Task: estimate the PBE0-D3(BJ) on r2SCAN+rVV10 geometries result for one He atom in a-Na2Si2O5 (at one cell's bottleneck, in a ring of 3 Na, 2 Si and 5 O atoms, centred 1.96 Å from the nearest atom of the undisturbed glass, closest contact He to Na 2.12 Å) (remark: not checked against measurements; a learned potential made the glass).
Answer: activation energy for permeation, from the gas phase to the top of the easiest path through the glass 0.40 eV and overall diffusion barrier along the optimal minimum-energy path (MEP) through the glass, referenced to the lowest-energy site 0.45 eV